{"formula": "Au3Bi2Pd2", "sg": "P-1", "xc": "r2SCAN", "elastic constant (C45) [GPa]": 0.8, "elastic constant (C46) [GPa]": 0.8, "elastic constant (C56) [GPa]": 13.5}
{"formula": "Co2NiRb2S4", "sg": "Fmmm", "xc": "r2SCAN", "electron density of states mass [m_e]": 7.5, "effective density of conduction states at 300 K [per cm³]": 5.2e+20, "distance to the next conduction band of its spin [eV]": 0.00, "hole mass [m_e]": 14, "hole density of states mass [m_e]": 12, "effective density of valence states at 300 K [per cm³]": 1e+21}